Calculated properties

Q: What does HSE06 ΔSCF on r²SCAN geometries give for a gallium antisite on the nitrogen site in GaN (gallium nitride) (charge -2, atom: N with 4 Ga at 1.90 to 1.99 Å, 3.3 Å from the defect) (remark: such values missed their lab check)?
A: The change in nitrogen 1s binding energy from its perfect-crystal value is -1.10 eV.

Q: What does PBEsol ΔSCF on r²SCAN+rVV10 geometries give for an N atom (in C2H6N; bonded to 2 C, and to Si of the surface) of reacted Sn(NMe2)4 (split into C6H18N3Sn (on Si) and C2H6N (on Si)) on H–Si(100)(2×1) with one Si–H bond per dimer atom (0.85 nm⁻² coverage) (remark: not checked against measurements; other products may be lower)?
A: The N 1s core-level shift relative to N bonded to 2 C and Sn in gas-phase Sn(NMe2)4 is -0.65 eV.

Q: What does PBEsol ΔSCF on r²SCAN+rVV10 geometries give for an N atom (bonded to 2 C and Mo, and to Ru of the surface; one of 3 alike) of intact adsorbed Mo(NMe2)4 on clean Ru(0001) surface (0.99 nm⁻² coverage) (remark: not checked against measurements)?
A: The core-level N 1s binding-energy shift (relative to N bonded to 2 C and Mo in gaseous Mo(NMe2)4, after adding the adsorbate-free surface's work function) is 1.06 eV.

Task: estimate the PBEsol ΔSCF on r²SCAN geometries result for the complex formed by a carbon-on-silicon substitution and a germanium-on-silicon substitution in beta-Si3N4 (charge 0, atom: N with 1 C at 1.50 Å, 1 Si at 1.76 Å and 1 Ge at 1.84 Å, 1.5 Å from the defect) (remark: such values missed their lab check).
Answer: N 1s core-level shift relative to the same site in the perfect crystal 0.57 eV and N 1s core-level shift with respect to the site-averaged pristine bulk value 0.29 eV

Task: estimate the PBEsol ΔSCF on r²SCAN+rVV10 geometries result for an N atom (bonded to 2 C and Zr; N-C 1.45 Å, N-Zr 2.11 Å) of intact adsorbed ZrCp(NMe2)3 on Ir(111), with a quarter layer of O in fcc hollows (2×2) (coverage 0.98 per nm²) (remark: not checked against measurements; the hole is probably overscreened in this small cell; a charge-transfer final state, so the main line may lie higher).
Answer: N 1s CLS vs. N bonded to 2 C and Zr in gaseous tris(dimethylamido)cyclopentadienylzirconium(IV), aligned to the vacuum level by adding the adsorbate-free slab's work function 0.43 eV

Q: What does HSE06 ΔSCF on r²SCAN+rVV10 geometries give for an N atom (in C5H9N2, which has no bond to the surface; bonded to 3 C; one of 2 alike) of reacted 1,3-dimethylimidazol-2-ylidene (turned into C5H9N2 (with H from the slab, with no bond to the surface)) on α-cristobalite SiO2(101) with 4.9 single silanols per nm² (coverage 0.61 per nm²) (remark: not checked against measurements; other products may be lower)?
A: The core-level N 1s binding-energy shift (relative to N bonded to 3 C in gaseous IMe) is 1.95 eV.

Q: What does PBEsol ΔSCF on r²SCAN+rVV10 geometries give for an N atom (bonded to 2 C and Ta, and to Si of the surface) of intact adsorbed Ta(NMe2)5 on bare CoSi2(111) slab whose topmost trilayer is Si–Co–Si (0.91 nm⁻² coverage) (remark: not checked against measurements; at best metastable, as a reacted form is lower)?
A: The core-level N 1s binding-energy shift (relative to N bonded to 2 C and Ta in gaseous Ta(NMe2)5, 1.45, 1.45 and 2.04 Å from its heavy neighbours, after adding the adsorbate-free surface's work function) is 1.33 eV.

Task: estimate the RPBE ΔSCF on r²SCAN+rVV10 geometries result for an N atom (bonded to 3 C, and to Mo of the surface; one of 2 alike) of intact adsorbed 1,3-dimethylimidazol-2-ylidene on clean Mo(110) surface (0.89 nm⁻² coverage) (remark: not checked against measurements).
Answer: core-level N 1s binding-energy shift (relative to N bonded to 3 C in gaseous IMe, after adding the adsorbate-free surface's work function) -1.16 eV

Task: estimate the r²SCAN ΔSCF on HSE06 geometries result for an N atom (bonded to 3 Si at 1.71 to 1.83 Å; 6.3 Å from the defect's centre; 5.7 Å into the amorphous Si3N4 from the interface at the metal face (0001) of Al0.25Ga0.75N) at interstitial H (charge +1; 1.5 Å into the amorphous Si3N4 from the interface at the metal face (0001) of Al0.25Ga0.75N) in a stack of Si3N4 on the polar faces of Al0.25Ga0.75N (remark: atoms' shifts narrowly missed their lab check; one small model of the interface; includes this model's interface dipole).
Answer: N 1s binding energy minus its average over interior sites of the Al0.25Ga0.75N without the defect 0.45 eV

Task: estimate the HSE06 ΔSCF on r²SCAN+rVV10 geometries result for an N atom (in C6H18HfN3; bonded to 2 C and Hf, and to Hf of the surface) of the adsorbed product of the step O-H* + Hf(NMe2)4 → O-Hf(NMe2)3* + HNMe2 on am-HfO2 with a surface OH concentration of 6.7 per nm² (0.84 nm⁻² coverage) (remark: not checked against measurements; one small patch, and a learned potential made the glass; the product may have lower forms).
Answer: N 1s binding energy shift relative to N bonded to 2 C and one Hf in gas-phase TDMAH -0.55 eV

Q: What does PBEsol ΔSCF on r²SCAN+rVV10 geometries give for an N atom (bonded to 2 C and Si, and to Al of the surface) of intact adsorbed SiH(NMe2)3 on amorphous Al2O3 with 7.2 OH per nm² (coverage 0.90 per nm²) (remark: not checked against measurements; one small patch, and a learned potential made the glass; the surface is metastable, as it has a lower form)?
A: The N 1s core-electron binding energy shift (ΔCEBE) from N attached to 2 C and one Si in gaseous (Me2N)3SiH is 1.11 eV.

Task: estimate the HSE06 ΔSCF on r²SCAN+rVV10 geometries result for an N atom (in C6H18N3Zr; bonded to 2 C and Zr, and to Zr of the surface; N-C 1.46 to 1.47 Å, N-Zr 2.22 Å, N-surface Zr 2.37 Å) of reacted Zr(NMe2)4 (split into C6H18N3Zr (on O and Zr) and C2H6N (on Zr)) on bare monoclinic ZrO2(-111) (coverage 0.75 per nm²) (remark: not checked against measurements; other products may be lower).
Answer: N 1s BE shift vs. N bonded to 2 C and Zr in TDMAZ vapor 0.04 eV